Computed values

Compound  Case  Functional  Remark  Result
bare Cu(110) substrate  ordered monolayer of the carboxylic acid C13H26O2 (R-COOH → RCOO* + ½ H2, R = dodecyl), areal density 3.72 nm⁻², 1-molecule supercell  optB88-vdW on rev-vdW-DF2 geometries  not checked against measurements; a thicker slab binds a little more weakly  reaction energy per molecule (from the uncoated surface and the gas, negative if favourable) -2.54 eV
clean TiN(100) surface  ordered monolayer of the phosphonic acid C18H39O3P (R-PO(OH)2 → RPO3H* + ½ H2, R = octadecyl), areal density 3.74 nm⁻², 1-molecule supercell  r2SCAN+rVV10 on rev-vdW-DF2 geometries  not checked against measurements  reaction energy per molecule (from the uncoated surface and the gas, negative if favourable) -4.81 eV; work function of the uncoated surface 2.80 eV
(110)-oriented silicon passivated with one hydrogen atom on each topmost atom  ordered monolayer of the alkene C6H12 (Si-H* + R-CH=CH2 → Si-CH2CH2R*, R = butyl), areal density 3.19 nm⁻², 2-molecule supercell  r2SCAN+rVV10 on rev-vdW-DF2 geometries  not checked against measurements  reaction energy per molecule (from the uncoated surface and the gas, negative if favourable) -1.66 eV
bare Rh(111) substrate  ordered monolayer of the carboxylic acid C5H10O2 (R-COOH → RCOO* + ½ H2, R = butyl), areal density 4.02 nm⁻², 1-molecule supercell  BEEF-vdW on rev-vdW-DF2 geometries  not checked against measurements  reaction energy per molecule (from the uncoated surface and the gas, negative if favourable) -0.82 eV; work function of the uncoated surface 5.36 eV
bare tetragonal SrTiO3(001), SrO-ended  ordered monolayer of the phosphonic acid C12H27O3P (R-PO(OH)2 → RPO3H* + H*, R = dodecyl, H* on a surface anion), areal density 4.95 nm⁻², 3-molecule supercell  rev-vdW-DF2  not checked against measurements  reaction energy per molecule (from the uncoated surface and the gas, negative if favourable) -3.65 eV; reaction energy per area (from the uncoated surface and the gas, negative if favourable) -18.1 eV/nm²
clean MgO(100) surface  ordered monolayer of the sulfonic acid C4H10O3S (R-SO3H → RSO3* + H*, R = butyl, H* on a surface anion), areal density 3.25 nm⁻², 2-molecule supercell  BEEF-vdW on rev-vdW-DF2 geometries  not checked against measurements  reaction energy per molecule (from the uncoated surface and the gas, negative if favourable) -1.97 eV
pristine m-HfO₂(001)  ordered monolayer of the phosphonic acid C6H2F5O3P (R-PO(OH)2 → RPO3H* + H*, R = pentafluorophenyl, H* on a surface anion), areal density 1.9 nm⁻², 1-molecule supercell  rev-vdW-DF2  not checked against measurements; the surface may rebuild to a lower form; protons moved, so the layer isn't quite the equation's product; includes a rearrangement of the surface; the reference surface relaxed to a lower form  reaction energy per molecule (from the uncoated surface and the gas, negative if favourable) -4.50 eV; reaction energy per area (from the uncoated surface and the gas, negative if favourable) -8.5 eV/nm²
clean rutile GeO₂(110)  ordered monolayer of the alcohol C18H38O (R-OH → RO* + H*, R = octadecyl, H* on a surface anion), areal density 4.2 nm⁻², 3-molecule supercell  rev-vdW-DF2  not checked against measurements; sensitive to the slab's thickness; protons moved, so the layer isn't quite the equation's product  reaction energy per molecule (from the uncoated surface and the gas, negative if favourable) -2.71 eV; reaction energy per area (from the uncoated surface and the gas, negative if favourable) -11.4 eV/nm²
uncoated hexagonal La₂O₃ (0001)  ordered monolayer of the sulfonic acid C6H6O3S (R-SO3H → RSO3* + H*, R = phenyl, H* on a surface anion), areal density 4.99 nm⁻², 2-molecule supercell  BEEF-vdW on rev-vdW-DF2 geometries  not checked against measurements; includes a rearrangement of the surface  reaction energy per molecule (from the uncoated surface and the gas, negative if favourable) -1.61 eV
clean GaN(101̄0) surface  ordered monolayer of the amine C12H27N (R-NH2 → RNH2*, R = dodecyl), areal density 2.43 nm⁻², 2-molecule supercell  optB88-vdW on rev-vdW-DF2 geometries  not checked against measurements; protons moved, so the layer isn't quite the equation's product  reaction energy per molecule (from the uncoated surface and the gas, negative if favourable) -3.21 eV
pristine anatase TiO₂(101)  ordered monolayer of the phosphonic acid C12H24F3O3P (R-PO(OH)2 → RPO3H* + H*, R = 12,12,12-trifluorododecyl, H* on a surface anion), areal density 3.45 nm⁻², 2-molecule supercell  r2SCAN+rVV10 on rev-vdW-DF2 geometries  not checked against measurements  reaction energy per molecule (from the uncoated surface and the gas, negative if favourable) -3.33 eV
bare Ir(111) substrate  ordered monolayer of the carboxylic acid C12H24O2 (R-COOH → RCOO* + ½ H2, R = undecyl), areal density 5.24 nm⁻², 1-molecule supercell  optB88-vdW on rev-vdW-DF2 geometries  not checked against measurements; a thicker slab probably binds a little more strongly  reaction energy per molecule (from the uncoated surface and the gas, negative if favourable) -2.01 eV
β-Ga₂O₃, clean (010) surface  ordered monolayer of the carboxylic acid C5H10O2 (R-COOH → RCOO* + H*, R = butyl, H* on a surface anion), areal density 1.46 nm⁻², 1-molecule supercell  BEEF-vdW on rev-vdW-DF2 geometries  not checked against measurements; the uncoated surface has a lower, rebuilt form  reaction energy per molecule (from the uncoated surface and the gas, negative if favourable) -3.03 eV
bare Ni(111) substrate  ordered monolayer of the carboxylic acid C7H5F9O2 (R-COOH → RCOO* + ½ H2, R = 1H,1H,2H,2H-perfluorohexyl), areal density 2.75 nm⁻², 1-molecule supercell  r2SCAN+rVV10 on rev-vdW-DF2 geometries  not checked against measurements  reaction energy per molecule (from the uncoated surface and the gas, negative if favourable) -1.58 eV; work function of the uncoated surface 5.02 eV
pristine m-ZrO₂(001)  ordered monolayer of the sulfonic acid C8H18O3S (R-SO3H → RSO3* + H*, R = octyl, H* on a surface anion), areal density 2.48 nm⁻², 2-molecule supercell  r2SCAN+rVV10 on rev-vdW-DF2 geometries  not checked against measurements; the surface may rebuild to a lower form; includes a rearrangement of the surface  reaction energy per molecule (from the uncoated surface and the gas, negative if favourable) -3.69 eV
bare Co(0001) substrate  ordered monolayer of the thiol C18H38S (R-SH → RS* + ½ H2, R = octadecyl), areal density 4.76 nm⁻², 1-molecule supercell  optB88-vdW on rev-vdW-DF2 geometries  not checked against measurements  reaction energy per molecule (from the uncoated surface and the gas, negative if favourable) -3.71 eV